transition-state theory on r2SCAN+rVV10 run on bare (110) face of tungsten, reaction [C2H6N]* + HfCp(OMe)3 → OMe* + [C2H6N]Hf(C5H5)(OMe)2 (HfCp(OMe)3 = (cyclopentadienyl)trimethoxohafnium) at a full inhibitor layer of bis(dimethylamino)dimethylsilane (bound by SiMe2(NMe2)2 → SiC4H12N* + C2H6N*; 1.3 per nm²), lateral cell area 1.48 nm², under 10 Pa of gas (remark: not checked against measurements; a structure isn't fully relaxed; from a constrained structure, not a true saddle; with estimated vibrations) finished: common logarithm of the net per-site reaction rate in s⁻¹ at 150 °C, competition from other reactions ignored = -18.5, common logarithm of the net per-site reaction rate in s⁻¹ at 250 °C, competition from other reactions ignored = -16.4, common logarithm of the net per-site reaction rate in s⁻¹ at 350 °C, competition from other reactions ignored = -15.0
transition-state theory on rev-vdW-DF2//r2SCAN+rVV10 run on bare (110) face of molybdenum, reaction MoO2(acac)2 → MoO(acac)2* + O* (MoO2(acac)2 = bis(acetylacetonato)dioxomolybdenum), lateral cell area 1.54 nm², under 10 Pa of gas (remark: this method missed its lab check on sticking probabilities; a higher saddle may lie on the way; a lower path may exist; a structure isn't fully relaxed; an unconfirmed saddle; other bonds change too; the adsorbed molecule has a nearly broken bond; with estimated vibrations) finished: common logarithm of the net per-site reaction rate in s⁻¹ at 150 °C, competition from other reactions ignored = 4.2, common logarithm of the net per-site reaction rate in s⁻¹ at 250 °C, competition from other reactions ignored = 4.1, common logarithm of the net per-site reaction rate in s⁻¹ at 350 °C, competition from other reactions ignored = 4.1, common logarithm of the net per-site reaction rate in s⁻¹ at 450 °C, competition from other reactions ignored = 4.0
transition-state theory on ωB97M-V//r2SCAN+rVV10 run on amorphous Al2O3 with 7.2 OH per nm², reaction [CHO2]* + MoO2Cl2 → Cl* + [CHO2]MoO2Cl* at a full inhibitor layer of HCOOH (bound by HCOOH + OH* → CHO2* + H2O; 4.5 per nm²), 1.11 nm² cell, gas at 10 Pa (remark: not checked against measurements; an unconfirmed saddle; one patch of a glass that a learned potential made; other bonds change too; the product can fall back, so it assumes a further step that takes 1 s; the slab has a lower form; with estimated vibrations) finished: common logarithm of the net per-site reaction rate in s⁻¹ at 250 °C, competition from other reactions ignored = -7.7, common logarithm of the net per-site reaction rate in s⁻¹ at 400 °C, competition from other reactions ignored = -9.1, common logarithm of the net per-site reaction rate in s⁻¹ at 550 °C, competition from other reactions ignored = -10.0
transition-state theory on rev-vdW-DF2//r2SCAN+rVV10 run on bare TiN(100) surface, reaction aniline → NHPh* + H* (by N-H scission, with the H going to the surface's N), lateral cell area 1.16 nm², under 10 Pa of gas (remark: this method missed its lab check on sticking probabilities; the product can fall back, so it assumes a further step that takes 1 s; with estimated vibrations) finished: common logarithm of the net per-site reaction rate in s⁻¹ at 150 °C, competition from other reactions ignored = -8.7, common logarithm of the net per-site reaction rate in s⁻¹ at 250 °C, competition from other reactions ignored = -9.6, common logarithm of the net per-site reaction rate in s⁻¹ at 350 °C, competition from other reactions ignored = -10.3, common logarithm of the net per-site reaction rate in s⁻¹ at 450 °C, competition from other reactions ignored = -10.7
transition-state theory on HSE06-D3(BJ)//r2SCAN+rVV10 run on a-TiO2 (4.1 OH/nm²), reaction O-H* + MoCl5 → O-MoCl4* + HCl at a full inhibitor layer of 3-hexyne (bound by hexyne + H* → C6H11*; 2.7 per nm²), lateral cell area 1.46 nm², under 10 Pa of gas (remark: not checked against measurements; from a constrained structure, not a true saddle; one patch of a glass that a learned potential made; with estimated vibrations) finished: common logarithm of the net per-site reaction rate in s⁻¹ at 250 °C, competition from other reactions ignored = 3.1, common logarithm of the net per-site reaction rate in s⁻¹ at 400 °C, competition from other reactions ignored = 2.0, common logarithm of the net per-site reaction rate in s⁻¹ at 550 °C, competition from other reactions ignored = 1.4
transition-state theory on r2SCAN+rVV10 run on amorphous SiO2 with 4.1 OH per nm², reaction O-[C3H9Si]* + AlMe2(OiPr) → O-AlMe(OiPr)* + [C3H9Si]Me (AlMe2(OiPr) = isopropoxodimethylaluminium) at a full inhibitor layer of (dimethylamino)trimethylsilane (bound by SiMe3(NMe2) + H* → SiC3H9* + C2H7N; 2.8 per nm²), 1.45 nm² cell, gas at 10 Pa (remark: not checked against measurements; one patch of a glass that a learned potential made; the slab has a lower form; with estimated vibrations) finished: common logarithm of the net per-site reaction rate in s⁻¹ at 150 °C, competition from other reactions ignored = -16.7, common logarithm of the net per-site reaction rate in s⁻¹ at 250 °C, competition from other reactions ignored = -14.4, common logarithm of the net per-site reaction rate in s⁻¹ at 350 °C, competition from other reactions ignored = -12.8
transition-state theory on optB88-vdW//r2SCAN+rVV10 run on bare (0001) face of ruthenium, reaction RuO4 → RuO3* + O* at a full inhibitor layer of hexanethiol (bound by HexSH → C6H13S* + ½ H2; 5.7 per nm²), less one molecule per cell,, lateral cell area 1.57 nm², under 10 Pa of gas (remark: not checked against measurements; an unconfirmed saddle; its electronic state is in doubt; the product can fall back, so it assumes a further step that takes 1 s; with estimated vibrations) finished: common logarithm of the net per-site reaction rate in s⁻¹ at 150 °C, competition from other reactions ignored = 2.8, common logarithm of the net per-site reaction rate in s⁻¹ at 250 °C, competition from other reactions ignored = 2.3, common logarithm of the net per-site reaction rate in s⁻¹ at 350 °C, competition from other reactions ignored = 2.1
transition-state theory on r2SCAN+rVV10 run on bare (111) face of copper, reaction Hf(NMe2)4 → Hf(NMe2)3* + NMe2* (Hf(NMe2)4 = tetrakis(dimethylamido)hafnium) at a full inhibitor layer of butylphosphonic acid (bound by BuPO3H2 → PC4H10O3* + ½ H2; 5.4 per nm²), less one molecule per cell,, lateral cell area 1.48 nm², under 10 Pa of gas (remark: not checked against measurements; a surface atom is drawn up, over an unknown barrier; from a constrained structure, not a true saddle; the final products' energy is unknown; the inhibitors move aside, over an unknown barrier; the reference layer relaxed to a lower form; with estimated vibrations) finished: common logarithm of the net per-site reaction rate in s⁻¹ at 150 °C, competition from other reactions ignored = -45.6, common logarithm of the net per-site reaction rate in s⁻¹ at 250 °C, competition from other reactions ignored = -37.9, common logarithm of the net per-site reaction rate in s⁻¹ at 350 °C, competition from other reactions ignored = -32.7
transition-state theory on r2SCAN+rVV10 run on a-HfO2 (6.7 OH/nm²), reaction O-H* + Hf(NO3)4 → O-Hf(NO3)3* + HNO3, lateral cell area 1.19 nm², under 10 Pa of gas (remark: this method missed its lab check on sticking probabilities; a lower, reacted state exists; one patch of a glass that a learned potential made) finished: common logarithm of the net per-site reaction rate in s⁻¹ at 150 °C, competition from other reactions ignored = 1.3, common logarithm of the net per-site reaction rate in s⁻¹ at 250 °C, competition from other reactions ignored = 3.4, common logarithm of the net per-site reaction rate in s⁻¹ at 350 °C, competition from other reactions ignored = 4.0, common logarithm of the net per-site reaction rate in s⁻¹ at 450 °C, competition from other reactions ignored = 4.0
transition-state theory on HSE06-D3(BJ)//r2SCAN+rVV10 run on amorphous Si3N4 surface with 4.3 F atoms and 4.3 NH groups per nm², reaction N-H* + Hf(NMe2)4 → N-Hf(NMe2)3* + HNMe2 (Hf(NMe2)4 = tetrakis(dimethylamido)hafnium), lateral cell area 1.16 nm², under 10 Pa of gas (remark: r2SCAN+rVV10 missed its lab check on sticking probabilities; crowded by its periodic images; its edge-sharing tetrahedra may be unusually reactive; one patch of a glass that a learned potential made; the slab has a lower form; with estimated vibrations) finished: common logarithm of the net per-site reaction rate in s⁻¹ at 150 °C, competition from other reactions ignored = 4.0, common logarithm of the net per-site reaction rate in s⁻¹ at 250 °C, competition from other reactions ignored = 2.4, common logarithm of the net per-site reaction rate in s⁻¹ at 350 °C, competition from other reactions ignored = 1.1, common logarithm of the net per-site reaction rate in s⁻¹ at 450 °C, competition from other reactions ignored = 0.1
transition-state theory on HSE06-D3(BJ)//r2SCAN+rVV10 run on amorphous WO3 with an OH density of 4.1 nm⁻², as a model of native W oxide, reaction [C4H10O3P]* + Ru(tmm)(CO)3 → [C4H10O3P]Ru(tmm)(CO)2* + CO (Ru(tmm)(CO)3 = tricarbonyl(trimethylenemethane)ruthenium) at a full inhibitor layer of butylphosphonic acid (bound by BuPO3H2 + OH* → PC4H10O3* + H2O; 1.4 per nm²), lateral cell area 1.46 nm², under 10 Pa of gas (remark: not checked against measurements; a structure isn't fully relaxed; from a constrained structure, not a true saddle; its electronic state is in doubt; may be too low, as electrons probably enter the slab's coarsely sampled conduction band; one patch of a glass that a learned potential made; with estimated vibrations) finished: common logarithm of the net per-site reaction rate in s⁻¹ at 150 °C, competition from other reactions ignored = -21.7, common logarithm of the net per-site reaction rate in s⁻¹ at 250 °C, competition from other reactions ignored = -17.8, common logarithm of the net per-site reaction rate in s⁻¹ at 350 °C, competition from other reactions ignored = -15.1
transition-state theory on rev-vdW-DF2//r2SCAN+rVV10 run on bare (111) face of platinum, reaction [C4H9S]* + Hf(NMe2)4 → NMe2* + [C4H9S]Hf(NMe2)3 (Hf(NMe2)4 = tetrakis(dimethylamido)hafnium) at a full inhibitor layer of butanethiol (bound by BuSH → C4H9S* + ½ H2; 5.4 per nm²), less one molecule per cell,, lateral cell area 1.67 nm², under 10 Pa of gas (remark: not checked against measurements; a surface atom is drawn up, over an unknown barrier; from a constrained structure, not a true saddle; the final products' energy is unknown; with estimated vibrations) finished: common logarithm of the net per-site reaction rate in s⁻¹ at 150 °C, competition from other reactions ignored = -37.0, common logarithm of the net per-site reaction rate in s⁻¹ at 250 °C, competition from other reactions ignored = -31.1, common logarithm of the net per-site reaction rate in s⁻¹ at 350 °C, competition from other reactions ignored = -27.1